Simulation summary

compound, symmetry, functional, ρ [g/cm^3], E_compound − E_competing phases [meV/atom], E_coh per atom [eV/atom]
triclinic NH₄HPI₃, "P-1, #2", DFT (r2SCAN), 3.13, 24, 2.67